{"compound": "Si-terminated HfSi(210) slab with C2H2 adsorbed (bulk axes b < c < a)", "method": "r2SCAN+rVV10//rev-vdW-DF2", "remark": "the same calculation in rev-vdW-DF2 missed its lab check", "adsorption energy (negative if bound) [eV]": -2.57, "formation energy (against CH4(g) and H2(g)) [eV]": 2.34}
{"compound": "aqueous cleavage of the In-O bond of In(OH)2(H2O)-OGa(OH)2(H2O) (a cluster model of an oxide of In, Ga, Zn or Sn, such as IGZO or ITO) by HF with H3O⁺", "system": "via initial addition of the incoming ligand to the metal, 1 M etchant as a preformed complex, 3 added explicit waters", "method": "PBE0-D3(BJ)/SMD//B3LYP-D4", "remark": "this method missed its lab check; includes the metal's uptake of water; the metal may hold too few waters; forms with a further bridge, which can be much lower, were left out", "Gibbs energy of the reactant complex relative to the separated reactants (25 °C) [kJ/mol]": -103.9, "Gibbs energy of the first transition state relative to the separated reactants (In-F forms, 25 °C) [kJ/mol]": -67.1, "Gibbs energy of the intermediate relative to the separated reactants (with the bond whole and a new group other than water on the metal, 25 °C) [kJ/mol]": -113.5, "Gibbs energy of the second transition state relative to the separated reactants (In-O breaks, 25 °C) [kJ/mol]": -66.9, "Gibbs energy of the product complex relative to the separated reactants (25 °C) [kJ/mol]": -105.2}
{"compound": "the gas-phase oxidative addition Pt(CH3)2(CO)2 + NH3 → PtH(CH3)2(NH2)(CO)2", "method": "PW6B95-D3(BJ)//ωB97X-D3(BJ)", "remark": "the same calculation in ωB97M-V missed its lab check on transition metals' reaction enthalpies", "reaction enthalpy at 298 K [kJ/mol]": 172.7}
{"compound": "Si0.5Ge0.5(100)-2×1 capped with one H per dimer atom", "system": "etch step (*Si)2GeF2 + HF(g) + H2O(g) → (*Si)GeF3 + *SiH + H2O(g) (HF breaking the Ge-Si back bond, with H2O as the proton's relay; once the site has reacted with 1 HF), 1.22 nm² cell, Ge site starting with 1.74 and 1.76 Å bonds to F and 2.39 and 2.39 Å bonds to Si", "method": "HSE06-D3(BJ)//r2SCAN+rVV10", "remark": "not checked against measurements; a better way to the gas may need less; one random arrangement of the alloy", "desorption energy of the gaseous product [eV]": 0.37}
{"compound": "Zr2Al2O7 glass", "system": "reaction Zr-O + HF → Zr-F + H-O of one molecule with one Zr-O bond, at one 2.38 Å bond picked as typical, with the attacked Zr bonded to 7 O, and the leaving O to 1 Al and 3 Zr at angles of 87°, 90° and 129° to the bond, before the molecule comes", "method": "r2SCAN+rVV10", "remark": "a learned potential made the glass", "Bader charge of the attacked Zr [e]": 2.66, "Bader charge of the leaving O [e]": -1.46}
{"compound": "reaction Ni(Me-amd)2(g) + H2(g) → Ni(s) + 2 HMe-amd(g)", "system": "HMe-amd: N,N'-dimethylacetamidine, Me-amd: N,N'-dimethylacetamidinate", "method": "ωB97M(2) with measured sublimation enthalpies", "remark": "the same calculation in ωB97M-V missed its lab check", "reaction enthalpy at 298 K [eV]": -0.57}
{"compound": "single Si-for-Ta substitution 0.6 Å deep in the N-terminated ε-TaN(10-11) slab", "method": "BEEF-vdW on rescaled rev-vdW-DF2 geometries", "remark": "the same calculation in rev-vdW-DF2 missed its lab check on pure metals; reference state: metastable, as a structure with a displaced host atom lies lower", "segregation energy (from the like site 3.7 Å deep, negative if this site is favored) [eV]": -3.24}
{"compound": "hydrogenated amorphous silicon carbon nitride (SiCN:H) with 21 at.% H (model composition Si46N32C26H28)", "system": "reaction Si-N + HF → Si-F + H-N of one molecule with one Si-N bond, one representative scissile bond of 1.73 Å making angles of 121° and 122° at N, first shells: 2 N and 2 C around the attacked Si, 3 Si around the leaving N", "method": "r2SCAN+rVV10", "remark": "the glass is a bond-switching model; this glass's gap and easiest reactions may be those of defects; the highest of 2 saddles; rough, as the saddle's unstable mode wasn't resolved; the attacked bond doesn't fully break", "zero-point correction to the transition-state energy (relative to the free gas and the empty glass) [eV]": 0.09}
{"compound": "a free-standing (001) film of 6 cation layers cut from monoclinic (P21/c) HfO2", "system": "at -3% biaxial strain, bare", "method": "PBEsol on r2SCAN+rVV10 geometries", "remark": "not checked against measurements", "surface energy (mean of both faces, relative to the equally strained crystal) [J/m²]": 1.55, "energy relative to the bulk monoclinic (P21/c) phase without strain [meV per cation]": 486.9, "energy of the equally strained crystal that it was cut from relative to the bulk monoclinic (P21/c) phase without strain [meV per cation]": 87.8, "magnitude of the difference between its faces' vacuum levels [eV]": 0.00}
{"compound": "gaseous Ta(NMe2)3", "method": "PBE0-D3(BJ)", "Ta-N distance (centre to ligand) [Å]": 1.946, "intrinsic atomic orbital charge on the central Ta [e]": 0.71, "Bader charge on the central Ta [e]": 1.61}
{"compound": "reaction Ru(dmpd)2* → Ru(dmpd)* + dmpd* on Ru(10-15)", "system": "dmpd: 2,4-dimethylpentadienyl", "method": "RPBE//rev-vdW-DF2", "remark": "DFT didn't follow the whole path", "activation barrier from the adsorbed reactant [eV]": 0.14, "energy of the transition state relative to the gas-phase reactant [eV]": -1.14}
{"compound": "bare NiAl(110) surface", "system": "surface Al atom (bonded to 6 Ni and 3 Al, and to O of the adsorbate; 0.2 Å above the adsorbate-free surface's top heavy atom; one of 2 alike) beside intact adsorbed CO2, surface concentration Γ = 1.08 nm⁻²", "method": "r2SCAN ΔSCF on r2SCAN+rVV10 geometries", "remark": "its lab check passed, but had no case like this; at best metastable, as a reacted form is lower", "core-level Al 2p3/2 binding-energy shift (relative to the substrate's own line) [eV]": 0.59, "initial-state part of the Al 2p3/2 shift (relative to the substrate's own line) [eV]": 0.57, "final-state (screening) part of the Al 2p3/2 shift (relative to the substrate's own line) [eV]": 0.02}
{"compound": "amorphous In-Ga mixed oxide with a molar In-to-Ga ratio of 1:1", "system": "O atom (bonded to 3 In; 3.49 Å from the defect) at an O vacancy (charge +2; the missing O was bonded to 3 In; nearest metals In at 1.9 Å, In at 2.3 Å, In at 2.4 Å, In at 3.1 Å and Ga at 3.2 Å)", "method": "DFT-r2SCAN", "remark": "such values missed their lab check; a learned potential made the glass", "quadrupole coupling C_Q of ¹⁷O [MHz]": 5.76, "field-gradient asymmetry η": 0.26}
{"compound": "the reaction MoO2(NH2)Br2* → MoO2Br2* + NH2* on Mo/N-terminated β-Mo2N(001)", "method": "harmonic transition-state theory on rev-vdW-DF2", "remark": "this method missed its lab check on barriers; further bonds break past the saddle", "log10 of the forward rate constant in s⁻¹ (200 °C)": 7.0, "log10 of the forward rate constant in s⁻¹ (300 °C)": 8.0, "log10 of the forward rate constant in s⁻¹ (400 °C)": 8.7, "log10 of the backward rate constant in s⁻¹ (300 °C, per site at unit coverages)": 2.4}
{"compound": "the gas-phase dissociative electron attachment e⁻ + ZnMe(OMe) → ZnMe + OCH3⁻", "method": "r2SCAN-D4//ωB97X-D3(BJ)", "remark": "not checked against measurements", "thermochemical threshold energy at 0 K [eV]": 2.13}
{"compound": "a-In–Ga–Zn–O with cation ratio In:Ga:Zn = 2:1:2", "system": "O atom (bonded to 3 In; 2.78 Å from the defect) at interstitial H (charge -1; as a hydroxyl; nearest metals Zn at 2.4 Å, Ga at 2.5 Å, Ga at 2.6 Å, In at 2.8 Å and Ga at 2.8 Å)", "method": "LAK on r2SCAN geometries", "remark": "such values missed their lab check; a learned potential made the glass; the structure isn't a minimum in HSE06; it may ionize in a larger cell; metals trap two of the electrons, and in HSE06 such forms are almost never as stable as charge +1; includes a lasting rearrangement of the glass", "quadrupole coupling C_Q of ¹⁷O [MHz]": 4.91}
{"compound": "NiSi (nickel monosilicide)", "space_group": "Pnma, orthorhombic", "system": "(001)-oriented surface, outer planes as cut: Ni/Si/Si/Ni at depths of 0.0/0.6/1.5/2.1 Å, axes: 5.2 × 3.4 × 5.6 Å", "method": "r2SCAN+rVV10//rev-vdW-DF2", "remark": "not checked against measurements", "surface energy [J/m²]": 2.84}
{"compound": "gaseous RhF5⁻", "system": "anion of: rhodium pentafluoride", "method": "ωB97M-V//ωB97X-D3(BJ)", "ground-state spin multiplicity": 2}
{"compound": "a-In–Ga–Zn–O with cation ratio In:Ga:Zn = 4:1:1", "system": "O atom (bonded to 3 In and 1 Ga at 1.97 to 2.35 Å), pristine, quenched model 4", "method": "r2SCAN with semicore states", "remark": "such values missed their lab check; a learned potential made the glass", "quadrupole coupling C_Q of ¹⁷O [MHz]": 2.27}
{"compound": "isolated neutral H–Ti atom pair", "system": "lowest electronic state found, relative to the separated-atom limit", "method": "scalar-relativistic PBE0", "remark": "not checked against measurements", "interaction energy (0.25 Å apart) [eV]": 372.2, "interaction energy (0.3 Å apart) [eV]": 255.9, "interaction energy (0.35 Å apart) [eV]": 179.5, "interaction energy (0.4 Å apart) [eV]": 127.8, "interaction energy (0.45 Å apart) [eV]": 92.51, "interaction energy (0.5 Å apart) [eV]": 68.02}
{"compound": "cubic Y2O3", "space_group": "Ia-3", "system": "Na on Y's site, on the 8a site with 6 O neighbours at a mean 2.28 Å, in the growth that favours it most, with chemical potentials relative to the elements of -1.98 eV for Na and -8.04 eV for Y", "method": "r2SCAN with HSE06 band edges", "remark": "not checked against measurements", "formation energy with Fermi level at valence band top (charge +1) [eV]": 3.15, "formation energy with Fermi level at valence band top (charge -2) [eV]": 6.05, "formation energy with Fermi level in mid gap [eV]": 0.40}
{"compound": "bare Mo(110) facet", "system": "reaction MoF6 → MoF5* + F* (dissociative adsorption), surface cell area 1.12 nm²", "method": "r2SCAN+rVV10", "zero-point correction to the adsorption energy before reaction [eV]": -0.03}
{"compound": "polar orthorhombic (Pca21) HfO2 with Al on 6.25% of the cation sites and F on 3.12% of the anion sites", "system": "stress-free, one quasi-random Hf30Al2O62F2 cell, lowest unconstrained path found for polarization reversal in 32 formula units", "method": "DFT (LDA)", "remark": "not checked against measurements", "switching barrier [meV per formula unit]": 59.6}
{"compound": "polar orthorhombic (Pca21) Hf0.5Zr0.5O2 with Ba on 6.25% of the cation sites and Ta on 12.5% of the cation sites", "system": "stress-free, one quasi-random Hf13Zr13Ta4Ba2O64 cell, single domain, axis 1 the long one and 3 along the polarization as counted from fluorite", "method": "r2SCAN+rVV10", "remark": "not checked against measurements", "elastic constant C44 [GPa]": 87, "elastic constant C55 [GPa]": 81, "elastic constant C66 [GPa]": 109}
{"compound": "Mo_2 on the (101) surface of α-cristobalite SiO2 bearing 4.9 F atoms per nm²", "system": "not reacted with the substrate", "method": "HSE06+D3(BJ)//r2SCAN+rVV10", "remark": "the same calculation in r2SCAN+rVV10 missed its lab check", "energy of the heaped or upright form less the flat-lying form [eV]": 0.13}
{"compound": "acetone adsorbed on bare Co(0001)", "system": "non-dissociative adsorption, θ = 1.19 nm⁻²", "method": "r2SCAN+rVV10", "deformation energy of the surface [eV]": 0.16, "deformation energy of the adsorbate [eV]": 1.41, "interaction energy of the deformed adsorbate and surface [eV]": -2.76, "nonlocal dispersion term of the adsorption energy [eV]": -0.43}
{"compound": "(100) surface of δ-ZnCl2", "system": "reaction Zn* + 2 Cl* + 2 CH3CN(g) → Zn vacancy + ZnCl2(CH3CN)2(g) at a top Zn atom (originally bonded to 4 Cl), surface unit cell of 1.82 nm²", "method": "HSE06-D3(BJ)//r2SCAN+rVV10", "remark": "not checked against measurements", "overall reaction energy per atom removed [eV]": 1.49}
{"compound": "gas-phase reaction Al(CH3)2Cp → Al(cyclo[CCHCHCHCH])(CH3) + CH4", "method": "r2SCAN+rVV10//PBE0-D3(BJ)", "remark": "the same calculation in ωB97M-V missed its lab check on main-group barriers", "activation enthalpy at 298 K (one step) [kJ/mol]": 257.3}
{"compound": "Ga2O3 in the amorphous phase", "system": "O atom (of a hydroxyl; neighbours Ga at 1.92 Å (which has 4 O), Ga at 1.93 Å (5 O); H at 0.968 Å; 0.97 Å from the defect) at interstitial H (charge +1; as a hydroxyl; nearest metals Ga at 2.5 Å, Ga at 2.6 Å, Ga at 2.9 Å, Ga at 3.0 Å and Ga at 3.3 Å)", "method": "LAK on r2SCAN geometries", "remark": "such values missed their lab check; a learned potential made the glass; the sign means little, as η is near 1", "quadrupole coupling C_Q of ¹⁷O [MHz]": -7.27, "field-gradient asymmetry η": 0.99}
{"compound": "Si-substituted Pca2₁ HfO2, 6.25% of cation sites", "system": "zero stress, one Hf30Si2O64 SQS supercell, coherent switching path through the t-phase", "method": "r2SCAN+rVV10", "remark": "the tetragonal structure is distorted", "volume per cation site (at the transition state) [Å³]": 33.24, "calculated band gap (at the transition state) [eV]": 4.86}
{"compound": "interstitial B at the (101) twin boundary in C54 TiSi2", "system": "1 solute atom per 0.80 nm², axes chosen with a < b < c", "method": "DFT-r2SCAN", "remark": "not checked against measurements", "segregation energy from an interstitial site in bulk TiSi2 (negative if bound) (most stable site) [eV]": 0.22}
{"compound": "isolated neutral Al–Br atom pair", "system": "lowest electronic state found, relative to the separated-atom limit", "method": "scalar-relativistic PBE0", "remark": "not checked against measurements", "interaction energy (0.5 Å apart) [eV]": 938.2, "interaction energy (0.6 Å apart) [eV]": 540.8, "interaction energy (0.7 Å apart) [eV]": 314.8, "interaction energy (0.8 Å apart) [eV]": 193.0, "interaction energy (0.9 Å apart) [eV]": 124.9, "interaction energy (1 Å apart) [eV]": 83.77}